First-principles data

- Hf2CN [#12], neutral C self-interstitial (C_i), 32-atom supercell: DFT-PBE density of states within about 0.4 eV of the Fermi energy 0.204 states/eV per atom
- TaNbVN3 [Amm2], C substituting for N (next to 2 Ta and 4 V), 6.67% C: DFT-PBE (remark: doubtful) density of states within about 0.4 eV of the Fermi energy 0.223 states/eV per atom
- Ta2AsP [#187], (11-20) face, d_slab = 10.1 Å: DFT-PBE density of states within about 0.2 eV of the Fermi energy 0.484 states/eV per atom
- NbWS2Te2 [P3m1]: DFT-r2SCAN (remark: doubtful) density of states within about 0.4 eV of the Fermi energy 0.433 states/eV per atom